First-principles data

compound	space group	case	functional	remark	calculated band-gap energy [eV]
CuAl₂AsSe₂	I4̄m2	(1 0 0) face, 9.9 Å thick layer	HSE12	-	0.20
β-silyl rubidium	-	-	DFT-HSE06	-	2.87
YScSb	P4/nmm	-	HSE03	-	0.00
NiMo₃Al₂B₄	Cm	-	vdW-DF	-	0.00
TiMo₂NbTe₃Se₅	Pm	-	mBEEF	-	0.00
Ni₂AuCu₈	C2/m	(0 0 1) face, 11.0 Å thick layer	r2SCAN+rVV10	-	0.00
Sc₂Te₃ (scandium sesquitelluride)	Fddd	(1 0 0) face, 4.1 Å thick layer	DFT-r2SCAN	-	1.06
Y2PTe	P63/mmc	(11-20) surface, 4.1 Å film	DFT-PBEsol	-	0.00
Mg2Hg2ZnCd3S8	Pm	-	DFT-r2SCAN	-	1.26
CsAuClF₂	C2/m	-	DFT-HSE06	doubtful: it relaxed to a cell whose proportions differ from the given one's by over 8%	3.04
Cs₂SiH₂F₄	C2/m	-	DFT-HSE06	-	7.23
Ba₃As₂S₈	P3̄m1	-	PBE0-1/3	-	3.61
TiMnPtAl	F4̄3m	(1 1 0) face, 4.2 Å thick layer	DFT-HSE06	doubtful	0.00
Ir₃Ni	I4/mmm	(1 0 0) face, 3.7 Å thick layer	DFT-HSE06	-	0.00
SrMgSi₄	P6/mmm	-	MS2	-	0.00
W₃Se₃S₂Te	Cm	-	LC-ωPBE	-	5.24
KGaH₂	Cmcm	(0 0 1) face, 4.5 Å thick layer	HISS	-	1.97
RhAg8	I4/mmm	(001) surface, 8.1 Å film	vdW-DF-C09	-	0.00
orthorhombic barium vanadium trisulfide	-	-	DFT-HSE06	doubtful	0.31
MnTa₂F₁₂	P1̄	-	DFT-HSE06	-	5.37
LaZnNiGe₂	I4̄m2	(1 0 0) face, 6.2 Å thick layer	DFT-HSE06	-	0.00
Al₅InGa₆O₁₈	P1	-	HSEsol	-	4.58
Sc₂BiO₂	I4/mmm	-	r2SCAN+D3(BJ)-ATM	-	0.00
Ni₃Cu₅	Cmmm	-	PBEsol+DMFT	-	0.00